Calculated properties

When Si(CH₃)₄ + GeH₂ → CH₃GeH₂Si(CH₃)₂CH₃ (insertion, gas phase) is calculated with ωB97X-D3(BJ), the Hirshfeld charge on the Si in the product is 0.30 e and the Hirshfeld charge on the Ge in the product is 0.19 e.